Simulation summary

| compound | space group | theory | remark | formation energy from the elements [eV/atom] |
|---|---|---|---|---|
| LaZnAsO | R-3m | BLYP | - | -2.01 |
| InGaSSe | Cm | DFT-LDA | doubtful: it relaxed to a cell whose proportions differ from the given one's by over 8% | -0.54 |
| Mg₆Pd₂Zn | P3̄m1 | DFT (PBEsol) | - | -0.34 |
| Bi3SbO8 | P-1 | DFT (PBEsol) | - | -1.24 |